Calculated properties

crystal, system, functional, remark, quadrupole coupling C_Q of ¹⁷O [MHz], field-gradient asymmetry η
amorphous InGaZnO4 quenched at 270 K/ps, "O atom (bonded to 1 In and 2 Ga; 3.79 Å from the defect) at interstitial H (charge +1; as a hydroxyl; nearest metals Zn at 2.2 Å, Ga at 2.4 Å, Zn at 2.6 Å, Zn at 2.7 Å and In at 2.7 Å)", DFT-r2SCAN, such values missed their lab check; a learned potential made the glass, 3.97, 0.72